DFT results

MoIr3 [P63/mmc], +2.4% biaxial strain in the (11-20) plane by LDA => N(E) within ~0.2 eV of E_F 0.648 states/eV per atom
B4N2PAs [R3m] by PBEsol => N(E) within ~0.2 eV of E_F 0.048 states/eV per atom, arithmetic mean of the Voigt and Reuss shear moduli 134.6 GPa, polycrystalline Young's modulus (Hill) 331.5 GPa, second-order elastic constant C11 338.4 GPa, second-order elastic constant C12 129.9 GPa, second-order elastic constant C13 95.98 GPa
PtMo2W [P4/mmm] by rev-vdW-DF2 => N(E) within ~0.2 eV of E_F 0.821 states/eV per atom, average v_F 5.955 10⁵ m/s
GaTi3C [Pm-3m] by PBEsol => N(E) within ~0.2 eV of E_F 0.598 states/eV per atom, arithmetic mean of the Voigt and Reuss shear moduli 106.1 GPa, polycrystalline Young's modulus (Hill) 262.4 GPa, second-order elastic constant C11 358.3 GPa, second-order elastic constant C12 70.16 GPa, second-order elastic constant C44 86.28 GPa
InLuY2O [P4/mmm], at 15 GPa by PBEsol => N(E) within ~0.2 eV of E_F 0.453 states/eV per atom
BaTa2P2 [I4/mmm], on the lattice of BaV2P2 by PBEsol => N(E) within ~0.2 eV of E_F 0.357 states/eV per atom, Drude plasma energy ħω_p averaged over directions 4.598 eV, basal-plane Drude plasma energy ħω_p 5.291 eV, Drude plasma energy ħω_p along the c axis 2.730 eV, ⟨ρλ⟩ (orientational average) 16.13 10⁻¹⁶ Ω m², (ρλ)_ab 13.12 10⁻¹⁶ Ω m²
AuNi4 [R-3m], at 8 GPa by r2SCAN => N(E) within ~0.2 eV of E_F 1.104 states/eV per atom, DOS spin polarization near E_F -74.09 %, max. atomic spin moment m_s 0.833 μ_B
PdTa6Sb [Pm-3] by HSE06 => N(E) within ~0.2 eV of E_F 1.113 states/eV per atom